Calculated properties

Formula  Case  Functional  Remark  Result
C2H6* on Al-terminated Al3Ta(110)  -  rev-vdW-DF2  -  vibrational zero-point energy change accompanying adsorption 0.01 eV; total net Bader charge summed over the adsorbate atoms -0.05 e; ΔΦ upon adsorption (1 adsorbate per 1.4 nm²) -0.05 eV; highest harmonic vibrational frequency of the adsorbate 3007 cm⁻¹
SiI(CH3)3 adsorbate on Mo(110)  -  rev-vdW-DF2  -  vibrational zero-point energy change accompanying adsorption -0.01 eV; total net Bader charge summed over the adsorbate atoms -0.01 e; ΔΦ upon adsorption (1 adsorbate per 1.12 nm²) -1.33 eV; highest harmonic vibrational frequency of the adsorbate 3031 cm⁻¹
tmeda adsorbed on Ni-terminated δ-Ni2Si(100) (axes b < a < c)  tmeda: tetramethylethylenediamine  rev-vdW-DF2  -  vibrational zero-point energy change accompanying adsorption 0.11 eV; total net Bader charge summed over the adsorbate atoms 0.13 e; ΔΦ upon adsorption (1 adsorbate per 1.05 nm²) -1.67 eV; highest harmonic vibrational frequency of the adsorbate 3050 cm⁻¹
Hf(CH3)2Cp2 adsorbed on Hf/N-terminated HfN(100)  -  rev-vdW-DF2  the program warned about an electronic state  vibrational zero-point energy change accompanying adsorption 0 eV; total net Bader charge summed over the adsorbate atoms -0.24 e; ΔΦ upon adsorption (1 adsorbate per 1.54 nm²) -0.50 eV; highest harmonic vibrational frequency of the adsorbate 3153 cm⁻¹